Formula; Case; Method; Remark; Thermochemical onset at 0 K [eV]
gas-phase ion-pair formation e⁻ + IrCp(PH3) → Ir(PH3)⁺ + Cp⁻ + e⁻; -; CCSD(T)//ωB97X-D3(BJ); not checked against measurements; 8.94
gas-phase dissociative ionization e⁻ + PtHMe(cod) → PtHMe + cod⁺ + 2 e⁻; cod: 1,5-cyclooctadiene; ωB97M-V//ωB97X-D3(BJ); not checked against measurements; 11.13
dissociative electron attachment to gas-phase Ru(PF3)5 forming PF3⁻ and Ru(PF3)4; -; PBE0-D3(BJ)//ωB97X-D3(BJ); not checked against measurements; 2.13
gas-phase dissociative ionization e⁻ + LaCl2(OtBu) → LaCl2⁺ + OtBu + 2 e⁻; -; r2SCAN-D4//ωB97X-D3(BJ); not checked against measurements; 10.79
gas-phase dissociative ionization e⁻ + GaMe(NMe2) → GaMe + NMe2⁺ (rearranged) + 2 e⁻; -; r2SCAN-D4//ωB97X-D3(BJ); not checked against measurements; 7.58
the gas-phase dissociative electron attachment e⁻ + Mo(CO)5(SMe2) → Mo(CO)4(SMe2)⁻ + CO; -; PBE0-D3(BJ)//ωB97X-D3(BJ); not checked against measurements; 0.34
gas-phase dissociative electron attachment e⁻ + AsMe2(SiMe3) → AsMe(SiMe3)⁻ + CH3; -; r2SCAN-D4//ωB97X-D3(BJ); not checked against measurements; 1.22
gas-phase ion-pair formation e⁻ + Pt(CO)3(PMe3) → Pt(CO)2(PMe3)⁻ + CO⁺ + e⁻; -; B2GP-PLYP-D3(BJ)//ωB97X-D3(BJ); not checked against measurements; 14.32